Si(100)(2×1) with two Cl atoms per dimer (one on each Si), etch step (*Ge)(*Si)(*SiCl)SiCl + HCl(g) → (*Si)(*SiCl)SiCl2 + *GeH (HCl breaking the Si-Ge back bond; Ge in place of one of the site's Si neighbours), 1.18 nm² cell; r²SCAN+rVV10; change in the cell's outward dipole (at the transition state, from the surface before the step): -0.05 e Å; Hirshfeld charge of the reacting Ge atom (at the transition state): 0.05 e; Hirshfeld charge of the reacting Si atom (at the transition state): 0.15 e; Hirshfeld charge of the reacting Cl atom (at the transition state): -0.15 e; Hirshfeld charge of the reacting H atom (at the transition state): -0.04 e; change in the cell's outward dipole (with the products adsorbed, from the surface before the step): -0.02 e Å